When the Bi_Te defect in magnesium cadmium mercury telluride (Mg₂CdHgTe₄) [I4̄, no. 82] (1 in 16) is calculated with DFT (PBEsol), the lattice parameter a is 6.456 Å, the lattice constant c is 13.07 Å, the average nearest-neighbor distance at the 4-coordinate dopant site is 2.859 Å and the volume change per atom is 0.485 %.
We ran r2SCAN meta-GGA on cesium gold arsenide (Cs₂AuAs) [Cmcm, no. 63] and found that its lattice parameter a is 11.14 Å, its unit cell dimension b is 7.818 Å and its lattice constant c is 6.797 Å.
When TaW₃Se₆Te₂ [Pmm2, no. 25] is calculated with r2SCAN+D3(BJ), the lattice parameter a is 3.395 Å, the unit cell dimension b is 13.31 Å and the lattice constant c is 5.889 Å.
We ran r2SCAN meta-GGA on the As_Sn defect (8-fold site) in intermetallic La₂Rh₄AgSn₃ [C222, no. 21] (1 in 9) and found that its lattice parameter a is 6.270 Å, its unit cell dimension b is 6.289 Å, its lattice constant c is 10.77 Å, its average nearest-neighbor distance at the 8-coordinate dopant site is 2.848 Å and its volume change per atom is -0.999 %.
When a slab model of the (100) surface of intermetallic TiMo₂Al₂ (about 10 Å thick (on the ordered crystal's own axes)) is calculated with DFT (PBEsol), the lattice parameter a is 3.367 Å, the unit cell dimension b is 6.727 Å, the mean nearest-neighbour (NN) spacing is 2.542 Å and the separation of the outermost nuclei along the surface normal is 8.959 Å.
When the Sn_Si defect (11-fold site) in iron aluminum silicide (Fe₃Al₂Si₃) [P1̄, no. 2] (16.7% Sn) is calculated with HSE06 hybrid DFT, the lattice parameter a is 4.638 Å, the unit cell dimension b is 6.323 Å, the lattice constant c is 7.532 Å, the average nearest-neighbor distance at the 11-coordinate dopant site is 2.623 Å and the volume change per atom is 5.931 %.
When K2IrO4 [C2/m] is calculated with r2SCAN meta-GGA, the lattice parameter a is 11.12 Å, the unit cell dimension b is 3.157 Å, the lattice constant c is 6.600 Å, the ρ is 5.413 g cm⁻³, the mean nearest-neighbour (NN) spacing is 2.124 Å and the cell angle beta (conventional cell) is 117.7 °.
We ran HSE06 hybrid DFT on the Co_Ga defect in Ga₂S₂Te [I4₁md, no. 109] (1 in 16) and found that its lattice parameter a is 7.164 Å, its lattice constant c is 10.32 Å, its average nearest-neighbor distance at the 4-coordinate dopant site is 2.405 Å and its volume change per atom is 0.415 %.